Within ωB97M-V//ωB97X-D3(BJ), the gas-phase reaction e + SnCl2(NH3) → NH3⁺ + SnCl2 + 2e (remark: not checked against measurements) is found to have a thermochemical threshold energy at 0 K of 11.03 eV. the fragmentation of an isolated Al(SH)2 molecule into Al(SH)⁻ and SH upon electron attachment was studied in CCSD(T)//ωB97X-D3(BJ) (remark: not checked against measurements), where its thermochemical threshold energy at 0 K equals 1.93 eV.